At the r2SCAN level, Zr4Pd2O (space group Fd-3m) shows a width of the hyperbolic range of photon energy of 0.00 eV, a chroma C* of 7, a lightness L* of 72, a redness a* of 7, a yellowness b* of 0.0 and a least plasma energy over polarisations of 1.81 eV.

According to r2SCAN+rVV10, the (110) face of GdRuGa₃ (space group Pm3̄m, no. 221) has a surface energy of 1.68 J/m².

According to r2SCANh, CuInTeS (space group I2₁2₁2₁, no. 24) has a volume of 25.5 Å³ per atom.

At the r2SCAN+U with independent particles and HSE06's gap level, Fe₉O₁₀ (space group P1̄, no. 2) (gap: HSE06, wavelength: 589, thickness: 500) shows an absorption coefficient at 589 nm of 13.22 per μm, a limiting solar efficiency of a film 500 nm thick of 24.1 % and an electronic permittivity by independent particles of 5.32.